{"formula": "free-standing HfO2 slab (parent phase: polar orthorhombic Pca21, orientation: (111), cation layers: 5)", "case": "P ∥ c, 1×2 cell, 1 O²⁻ moved (P− face → P+ face) per 90 Å²", "xc": "r²SCAN+rVV10", "remark": "not checked against measurements", "mean bond length of O bound to 2 cations (at the polarization's positive face) [Å]": 2.04, "mean Bader charge of O bound to 2 cations (at the polarization's positive face) [e]": -1.29, "mean bond length of O bound to 3 cations (at the polarization's positive face) [Å]": 2.15, "mean Bader charge of O bound to 3 cations (at the polarization's positive face) [e]": -1.33, "mean bond length of O bound to 4 cations (at the polarization's positive face) [Å]": 2.19, "mean Bader charge of O bound to 4 cations (at the polarization's positive face) [e]": -1.34}